With r2SCAN+rVV10, we obtain for Sr3Pd4Bi2Sb2 (P-3m1) a nearest neighbours (Pd–Bi) of 2.75 Å, a nearest neighbours (Pd–Sb) of 2.77 Å and a nearest neighbours (Sr–Pd) of 3.11 Å. Calculations on SrAt₃ (P2₁/m, no. 11) with r2SCAN+rVV10 yield a nearest neighbours (At–At) of 3.33 Å and a nearest neighbours (Sr–At) of 3.40 Å. Calculations on Ti₂Mn₁₂P₇ (P6̄, no. 174) with r²SCAN yield a nearest neighbours (Mn–P) of 2.27 Å and a nearest neighbours (Ti–P) of 2.68 Å. With r2SCAN+U, we obtain for Cu₁₁Mg₄O₁₅ (Pmm2, no. 25) a nearest neighbours (Cu–O) of 1.92 Å and a nearest neighbours (Mg–O) of 2.01 Å. With r²SCAN, we obtain for ScIr₄ZnGa₂ (P4/mmm, no. 123) a nearest neighbours (Ir–Ga) of 2.61 Å, a nearest neighbours (Ir–Zn) of 2.61 Å and a nearest neighbours (Sc–Ir) of 2.68 Å. With r²SCAN, we obtain for Y2Pd3AgGe4 (P-4m2) a nearest neighbours (Pd–Ge) of 2.41 Å, a nearest neighbours (Ag–Ge) of 2.58 Å and a nearest neighbours (Y–Ge) of 3.19 Å. With r2SCAN+rVV10, we obtain for Cs₂PbBrCl₃ (I4mm, no. 107) a nearest neighbours (Pb–Cl) of 2.80 Å, a nearest neighbours (Pb–Br) of 3.02 Å, a nearest neighbours (Cs–Cl) of 3.42 Å and a nearest neighbours (Cs–Br) of 3.48 Å. Calculations on CaAu₄Zn₂Al (R3̄m, no. 166) with r²SCAN yield a nearest neighbours (Au–Al) of 2.59 Å, a nearest neighbours (Au–Zn) of 2.60 Å and a nearest neighbours (Ca–Au) of 3.10 Å. With r²SCAN, we obtain for LaNi4As3 (P4/mmm) a nearest neighbours (Ni–As) of 2.34 Å and a nearest neighbours (La–As) of 3.19 Å. Calculations on Pd₁₂Ag₃Ge (P4/mmm, no. 123) with r²SCAN yield a nearest neighbours (Pd–Ge) of 2.69 Å, a nearest neighbours (Pd–Pd) of 2.69 Å and a nearest neighbours (Pd–Ag) of 2.79 Å. With r²SCAN, we obtain for MgPd₁₄In (P4/mmm, no. 123) a nearest neighbours (Pd–Pd) of 2.77 Å, a nearest neighbours (Mg–Pd) of 2.78 Å and a nearest neighbours (Pd–In) of 2.78 Å. Calculations on BaCa2Te3 (P-3m1) with r2SCAN+rVV10 yield a nearest neighbours (Ca–Te) of 3.21 Å and a nearest neighbours (Ba–Te) of 3.44 Å. With r²SCAN, we obtain for AuZnGe (F4̄3m, no. 216) a nearest neighbours (Au–Ge) of 2.63 Å and a nearest neighbours (Au–Zn) of 2.63 Å. With r²SCAN, we obtain for Ti₂VZn (P4/mmm, no. 123) a nearest neighbours (Ti–V) of 2.73 Å and a nearest neighbours (Ti–Zn) of 2.73 Å. With r2SCAN+rVV10, we obtain for Cs₃KAu₂As₂ (Pm, no. 6) a nearest neighbours (Au–As) of 2.50 Å, a nearest neighbours (K–Au) of 3.51 Å, a nearest neighbours (Cs–As) of 3.57 Å, a nearest neighbours (Cs–K) of 3.61 Å and a nearest neighbours (Cs–Au) of 3.66 Å. With r²SCAN, we obtain for Ta₂Mn₂₁C₆ (Fmm2, no. 42) a nearest neighbours (Mn–C) of 2.01 Å, a nearest neighbours (Mn–Mn) of 2.34 Å and a nearest neighbours (Ta–Mn) of 2.53 Å. With r²SCAN, we obtain for Tl₂SrZnF₆ (C2/m, no. 12) a nearest neighbours (Zn–F) of 2.03 Å, a nearest neighbours (Sr–F) of 2.38 Å and a nearest neighbours (Tl–F) of 2.77 Å. Calculations on Hf₆Co₅Rh (C2/m, no. 12) with r²SCAN yield a nearest neighbours (Hf–Co) of 2.57 Å and a nearest neighbours (Hf–Rh) of 2.65 Å. With r2SCAN+U, we obtain for Li₂Mn₂OF₆ (P1̄, no. 2) a nearest neighbours (Mn–F) of 1.85 Å, a nearest neighbours (Mn–O) of 1.89 Å and a nearest neighbours (Li–F) of 1.90 Å. With r²SCAN, we obtain for Sc5Sb3N (P63/mcm) a nearest neighbours (Sc–N) of 2.30 Å and a nearest neighbours (Sc–Sb) of 2.91 Å. Calculations on FePt₅ (C2/m, no. 12) with r²SCAN yield a nearest neighbours (Fe–Pt) of 2.69 Å and a nearest neighbours (Pt–Pt) of 2.72 Å. With r2SCAN+rVV10, we obtain for Cs₂KInBi₂ (Ibam, no. 72) a nearest neighbours (In–Bi) of 3.01 Å, a nearest neighbours (K–Bi) of 3.52 Å and a nearest neighbours (Cs–Bi) of 3.84 Å. With r²SCAN, we obtain for Rb2Na2SiO4 (Pbca) a nearest neighbours (Si–O) of 1.65 Å, a nearest neighbours (Na–O) of 2.30 Å and a nearest neighbours (Rb–O) of 2.76 Å. Calculations on V₂NiRh₃ (Cmmm, no. 65) with r²SCAN yield a nearest neighbours (V–Rh) of 2.57 Å and a nearest neighbours (Ni–Rh) of 2.61 Å.